First-principles data

pyrochlore Lu2Ti2O7 [Fd-3m]
functional: r²SCAN+D3(BJ)-ATM
remark: without LO-TO splitting
highest-frequency Γ mode without LO–TO splitting: 808 cm^-1

W₂SO₅ [P4mm], (110) biaxial strain, ε = +1%
functional: HSE06
remark: without LO-TO splitting
highest-frequency Γ mode without LO–TO splitting: 1080 cm^-1